Calculated properties

We ran LAK on r2SCAN geometries on an O atom (bonded to 2 In and 1 Ga; 3.12 Å from the defect) at an O vacancy (charge 0; the missing O was bonded to 1 In, 1 Ga and 1 Zn; nearest metals In at 1.7 Å, Ga at 1.7 Å, Zn at 2.4 Å, Ga at 3.0 Å and Zn at 3.7 Å) in amorphous InGaZnO4 with a low mass density of 4.75 g cm⁻³ (remark: such values missed their lab check; a learned potential made the glass; the sign means little, as η is near 1) and found that its ¹⁷O quadrupolar coupling constant C_Q is -4.56 MHz.